DFT results

HSE06 hybrid DFT gives a Se_{C} center in alpha-yttrium dicarbide (1 in 16) a substitution energy of 1.41 eV.
AM05 predicts that a Si_{Ga} center in Ga3La [P6_3/mmc, no. 194] (1 in 18) (remark: doubtful: it includes the strain energy of another functional's geometry) has a substitution energy of 0.09 eV.